Simulation summary

When SnMgNa$_{2}$S$_{4}$ [P2/m] is calculated with G0W0 with the Wannier-Mott model (from r2SCAN), the lowest G₀W₀-BSE excitation energy at Q = 0 is 2.30 eV.

We ran PBEsol on Cd$_{2}$Mg$_{2}$KAs$_{3}$ [P-4m2] (remark: without LO-TO splitting) and found that its highest-frequency Γ mode without LO–TO splitting is 265 cm-1.

We ran r2SCAN+rVV10 on MoNa$_{2}$O$_{3}$S [P2$_{1}$/m] (remark: without LO-TO splitting) and found that its highest-frequency Γ mode without LO–TO splitting is 913 cm-1.

We ran HSE06 on SnTl$_{4}$S$_{4}$ [P2$_{1}$/c] and found that its calculated band gap E$_{g}$ is 2.13 eV. In the lab, SnTl4S4 (P21/c) shows a band gap of 1.31 eV.